Calculated properties

formula; symmetry; case; method; remark; result
α-cristobalite SiO2(101) with 4.9 single silanols per nm²; -; "band of the Hf-O stretch of OH bonded to Hf (mixed with the motion of the slab's own bonds; the highest in wavenumber of 3 such; one mode per cell) at the reacting site before the step Hf-O-H* + HfCl4 → Hf-O-HfCl3* + HCl (earlier: HfCl4 binds at O-H and loses Cl as HCl, then H2O replaces the grafted group's Cl with OH, releasing HCl (three times)), 1.6 nm² cell"; r²SCAN+rVV10; "not checked against measurements; less sure, as it couples to atoms that were held"; infrared intensity (per cell, field normal to the surface) 66 km/mol
HfZrO4; Pc; vacancy of Hf next to a vacancy of O, polar orthorhombic phase, Hf and Zr in alternate (001) planes, charge -2, on the O site with 2 Hf at 2.04 to 2.13 Å and 1 Zr at 2.17 Å; DFT (r2SCAN); such values missed their lab check; "initial-state O 1s binding-energy shift from the perfect crystal (one atom 3.1 Å from the defect's centre, the lower in value of 2 sorts there) -1.02 eV; initial-state O 1s binding-energy shift from the perfect crystal (one atom 3.1 Å from the defect's centre, the higher in value of 2 sorts there) -0.26 eV; initial-state O 1s binding-energy shift from the perfect crystal (one atom 3.2 Å from the defect's centre) 0.15 eV; initial-state O 1s binding-energy shift from the perfect crystal (one atom 3.4 Å from the defect's centre, the 3rd highest in value of 3 sorts there) -0.91 eV; initial-state O 1s binding-energy shift from the perfect crystal (one atom 3.4 Å from the defect's centre, the 2nd highest in value of 3 sorts there) -0.27 eV; initial-state O 1s binding-energy shift from the perfect crystal (one atom 3.4 Å from the defect's centre, the highest in value of 3 sorts there) -0.17 eV"